{"formula": "PdV2O6 (palladium vanadium oxide)", "sg": "P2/m", "xc": "DFT (r2SCAN)", "volume [Å³/atom]": 15.4}
{"formula": "ScGa3Al2", "sg": "P-3m1", "xc": "r2SCAN, from the optical spectrum", "plasma energy of the free electrons [eV]": 4.26}
{"formula": "CsInTe2 (cesium indium telluride)", "sg": "C2/c", "xc": "r2SCAN+rVV10", "density [g/cm³]": 4.87, "energy above competing phases [meV/atom]": -68, "cohesive energy [eV/atom]": 3.02}
{"formula": "TiYSbO6", "sg": "P312", "xc": "hybrid DFT (HSE06)", "net moment [μB/atom]": 0.00}
{"formula": "BiPS4", "sg": "P-1", "xc": "r2SCAN+D4", "lowest optical vibration at Γ [cm⁻¹]": 43, "highest vibration at Γ, with the longitudinal shift [cm⁻¹]": 609}
{"formula": "Zr2SeS2", "sg": "C2/m", "xc": "DFT (r2SCAN)", "width of the hyperbolic range of photon energy [eV]": 0.00, "chroma C*": 4, "lightness L*": 59, "redness a*": -4, "yellowness b*": -2, "least plasma energy over polarisations [eV]": 3.45}
{"formula": "KPt3AlSi (potassium platinum aluminum silicide)", "sg": "P-6m2", "xc": "DFT (PBE)", "energy of formation [eV/atom]": -0.65}
{"formula": "CaMn2As2 (calcium manganese arsenide)", "sg": "P63/mmc", "xc": "DFT (r2SCAN)", "volume [Å³/atom]": 21.6}
{"formula": "LiMg2InS4", "sg": "P2/m", "xc": "DFT (r2SCAN)", "density-of-states mass of the electrons [mₑ]": 0.29, "electron mass in the lightest direction [mₑ]": 0.22, "electron mass in the heaviest direction [mₑ]": 0.34, "electrons' distance to the next band at their edge [eV]": 3.43, "density-of-states mass of the holes [mₑ]": 3.48, "hole mass in the lightest direction [mₑ]": 0.67}
{"formula": "BaBr2Cl", "sg": "C2/m", "xc": "r2SCAN+rVV10", "density [g/cm³]": 4.21, "energy above competing phases [meV/atom]": 69, "cohesive energy [eV/atom]": 3.68}
{"formula": "BeLi2SiTe4", "sg": "I-4", "xc": "r2SCAN, averaged at 300 K", "mean hole mass [mₑ]": 0.55}
{"formula": "ScSrHO2", "sg": "P4/mmm", "xc": "DFT (r2SCAN)", "energy of formation [eV/atom]": -2.67}
{"formula": "CsPHF5", "sg": "P1", "xc": "DFT (r2SCAN)", "density [g/cm³]": 3.41, "energy above competing phases [meV/atom]": 7, "cohesive energy [eV/atom]": 3.93}
{"formula": "B2O3", "sg": "C2", "xc": "r2SCAN+rVV10", "energy of formation [eV/atom]": -2.54, "lab value": "B2O3 (phase not stated): formation enthalpy = -2.6398 eV/atom (298.15 K)"}
{"formula": "LuCuS2 (lutetium copper sulfide)", "sg": "P3m1", "xc": "DD-r2SCANH with spin-orbit coupling", "excess of the least direct gap over the band gap by DD-r2SCANH [eV]": 0.76}
{"formula": "BeAlWN3 (beryllium aluminum tungsten nitride)", "sg": "P3m1", "xc": "r2SCAN, averaged at 300 K", "mean hole mass [mₑ]": 0.57}
{"formula": "Li-In compound Li7In", "sg": "Fm-3m", "xc": "DFT (r2SCAN)", "calculated band gap [eV]": 0.00}
{"formula": "Be2GeO4", "sg": "I-42d", "case": "temperature: 900, bands: hse06, carriers: electrons, doping: 19", "xc": "AMSET (r2SCAN's bands fitted to HSE06's, with spin-orbit coupling)", "Seebeck coefficient with 10¹⁹ electrons per cm³ at 900 K by AMSET [μV/K]": -308, "peak power factor with electrons at 900 K by AMSET [μW/(cm K²)]": 7.1, "peak figure of merit with electrons at 900 K for an assumed lattice": 0.39}
{"formula": "LiTaMoO6 (lithium tantalum molybdenum oxide)", "sg": "Pbcn", "xc": "DFT (r2SCAN)", "density [g/cm³]": 6.32, "energy above competing phases [meV/atom]": 50, "cohesive energy [eV/atom]": 6.10}
{"formula": "Nb6Ni16Ge7", "sg": "Fm-3m", "xc": "DFT (r2SCAN)", "energy of formation [eV/atom]": -0.38}
{"formula": "Ti15Nd14O39S12", "sg": "Pmm2", "xc": "DFT (r2SCAN)", "energy of formation [eV/atom]": -3.21}
{"formula": "Ta2V3Ga", "sg": "R-3m", "xc": "DFT (r2SCAN)", "energy of formation [eV/atom]": -0.19}
{"formula": "Sn2SiS4", "sg": "C2/c", "xc": "hybrid DFT (HSE06)", "calculated least direct gap [eV]": 2.22, "lab value": "Sn2SiS4 (monoclinic, P21/c): band gap = 2.0 eV"}
{"formula": "Tb-Ni-Pb compound TbNi2Pb", "sg": "Fm-3m", "xc": "DFT (r2SCAN)", "energy of formation [eV/atom]": -0.25}
{"formula": "NbRu3C (niobium ruthenium carbide)", "sg": "Pm-3m", "xc": "time-dependent r2SCAN", "main peak of electron energy loss by TDDFT [eV]": 26.2}
{"formula": "BaTa2O6 (barium tantalum oxide)", "sg": "P-31m", "xc": "DFT (r2SCAN)", "calculated band gap [eV]": 4.86, "lab value": "BaTa2O6 (orthorhombic): band gap = 4.1 eV"}
{"formula": "Sc2NiRh", "sg": "Fm-3m", "case": "wavelength: 800, thickness: 10", "xc": "PBE, for the best-conducting or the mean polarisation", "energy of the lowest plasmon for the best-conducting or the mean polarisation [eV]": 10.72}
{"formula": "BaCa3Zr4O12 (barium calcium zirconium oxide)", "sg": "R-3", "xc": "DFT (r2SCAN)", "net moment [μB/atom]": 0.00}
{"formula": "KLiMgS2 (potassium lithium magnesium sulfide)", "sg": "I-4m2", "xc": "r2SCAN+rVV10", "largest Brillouin figure n⁷p²/ρv [10⁻⁹ m² s/kg]": 179, "change of the mean refractive index with pressure [10⁻³ per GPa]": 12.96, "largest stress-optic coefficient [per TPa]": 7.35, "largest acousto-optic figure of merit for longitudinal sound [10⁻¹⁵ s³/kg]": 7.90}
{"formula": "Zr6OsPb2", "sg": "P-62m", "xc": "anisotropic Eliashberg theory in r2SCAN", "superconducting temperature by anisotropic Eliashberg theory in r2SCAN [K]": 8.2}
{"formula": "LaIrGe3", "sg": "I4mm", "xc": "phonons alone in r2SCAN, at 300 K", "mean free path of electrons at 300 K in r2SCAN [nm]": 9.2}
{"formula": "K2LiNbO4 (potassium lithium niobium oxide)", "sg": "I-4", "xc": "DFT (r2SCAN)", "calculated least direct gap [eV]": 5.16}